Calculated properties

Q: What does DFT (r2SCAN) give for AgPdMg₂ (P4/mmm)?
A: The mean Bader charge (Mg) is 1.57 e, the mean Bader charge (Pd) is -1.82 e and the mean Bader charge (Ag) is -1.32 e.

Task: estimate the DFT (r2SCAN) result for Cu₅Pt₂Mn (Pbam).
Answer: mean Bader charge (Mn) 0.91 e, mean Bader charge (Pt) -0.84 e and mean Bader charge (Cu) 0.15 e

Q: What does DFT (r2SCAN) give for Sn₄ZnAg₃Ca₂ (P4̄m2)?
A: The mean Bader charge (Ca) is 1.44 e, the mean Bader charge (Ag) is -0.58 e, the mean Bader charge (Zn) is 0.05 e and the mean Bader charge (Sn) is -0.29 e.

Q: What does r²SCAN+rVV10 give for LaSrBa₂S₄ (P2/m)?
A: The mean Bader charge (Ba) is 1.35 e, the mean Bader charge (Sr) is 1.49 e, the mean Bader charge (La) is 1.79 e and the mean Bader charge (S) is -1.50 e.

Task: estimate the r²SCAN+rVV10 result for Ce₃KRb₄Se₈ (R3̄m).
Answer: mean Bader charge (Rb) 0.79 e, mean Bader charge (K) 0.77 e, mean Bader charge (Ce) 1.87 e and mean Bader charge (Se) -1.19 e

Q: What does DFT (r2SCAN) give for Al₃Pd₁₂V (P4/mmm)?
A: The mean Bader charge (V) is 1.31 e, the mean Bader charge (Pd) is -0.54 e and the mean Bader charge (Al) is 1.72 e.

Task: estimate the r²SCAN+rVV10 result for Pb₃Xe₁₁F₅₈P₆ (C2/m).
Answer: mean Bader charge (Pb) 1.74 e, mean Bader charge (P) 3.99 e, mean Bader charge (Xe) 1.28 e and mean Bader charge (F) -0.75 e

Q: What does DFT (r2SCAN) give for SnZnBaF₆ (P3)?
A: The mean Bader charge (Ba) is 1.75 e, the mean Bader charge (Zn) is 1.49 e, the mean Bader charge (Sn) is 1.61 e and the mean Bader charge (F) is -0.81 e.

Q: What does DFT (r2SCAN) give for SnPbMg₂Cs₄ (Amm2)?
A: The mean Bader charge (Cs) is 0.66 e, the mean Bader charge (Mg) is 1.01 e, the mean Bader charge (Pb) is -2.29 e and the mean Bader charge (Sn) is -2.37 e.

Q: What does DFT (r2SCAN) give for LaHfIr2Zn (I-4m2)?
A: The mean Bader charge (La) is 1.57 e, the mean Bader charge (Hf) is 1.59 e, the mean Bader charge (Ir) is -1.63 e and the mean Bader charge (Zn) is 0.10 e.

Q: What does DFT (r2SCAN) give for Pd₂Ta₃ (I4/mmm)?
A: The mean Bader charge (Ta) is 0.54 e and the mean Bader charge (Pd) is -0.81 e.

Q: What does r²SCAN+rVV10 give for C₂₄H₁₆Cl₄Cu₂FeN₈ (P1̄)?
A: The mean Bader charge (Cu) is 0.66 e, the mean Bader charge (Fe) is 1.41 e, the mean Bader charge (C) is 0.31 e, the mean Bader charge (N) is -1.37 e, the mean Bader charge (H) is 0.10 e and the mean Bader charge (Cl) is -0.23 e.

Q: What does r²SCAN+U give for CrOF (P2₁/c)?
A: The mean Bader charge (Cr) is 1.93 e, the mean Bader charge (O) is -1.16 e and the mean Bader charge (F) is -0.77 e.

Q: What does DFT (r2SCAN) give for Ni₉CrZr₂ (P4/mmm)?
A: The mean Bader charge (Zr) is 1.57 e, the mean Bader charge (Cr) is 0.84 e and the mean Bader charge (Ni) is -0.44 e.

Q: What does DFT (r2SCAN) give for dhcp Al?
A: The mean Bader charge (Al) is 0.00 e.

Task: estimate the DFT (r2SCAN) result for GaInN₂ (I4̄2d).
Answer: mean Bader charge (In) 1.53 e, mean Bader charge (Ga) 1.64 e and mean Bader charge (N) -1.59 e

Q: What does r²SCAN+rVV10 give for C₁₃H₁₃NOS (P2₁)?
A: The mean Bader charge (C) is 0.12 e, the mean Bader charge (H) is 0.07 e, the mean Bader charge (O) is -1.24 e, the mean Bader charge (N) is -1.30 e and the mean Bader charge (S) is 0.09 e.

Q: What does DFT (r2SCAN) give for SrLi₄P₂ (R3̄m)?
A: The mean Bader charge (Li) is 0.85 e, the mean Bader charge (Sr) is 1.42 e and the mean Bader charge (P) is -2.42 e.

Task: estimate the DFT (r2SCAN) result for ZnAu₃Ni (Cmcm).
Answer: mean Bader charge (Ni) 0.28 e, mean Bader charge (Au) -0.32 e and mean Bader charge (Zn) 0.69 e

Task: estimate the r²SCAN+U result for VLi₂Br₂Cl₂ (Cmmm).
Answer: mean Bader charge (Li) 0.92 e, mean Bader charge (V) 1.37 e, mean Bader charge (Br) -0.74 e and mean Bader charge (Cl) -0.86 e

Task: estimate the DFT (r2SCAN) result for Li2AgP4O12 (P-1).
Answer: mean Bader charge (Li) 0.92 e, mean Bader charge (Ag) 1.12 e, mean Bader charge (P) 3.88 e and mean Bader charge (O) -1.54 e

Q: What does DFT (r2SCAN) give for CaPd2Sn3 (C2/m)?
A: The mean Bader charge (Ca) is 1.44 e, the mean Bader charge (Pd) is -0.89 e and the mean Bader charge (Sn) is 0.11 e.

Task: estimate the DFT (r2SCAN) result for Cu₂Pt₃Pd₂ (C2/m).
Answer: mean Bader charge (Pd) -0.06 e, mean Bader charge (Pt) -0.19 e and mean Bader charge (Cu) 0.34 e

Task: estimate the DFT (r2SCAN) result for VMoCrMn (F-43m).
Answer: mean Bader charge (V) 0.75 e, mean Bader charge (Mo) -0.31 e, mean Bader charge (Cr) -0.01 e and mean Bader charge (Mn) -0.43 e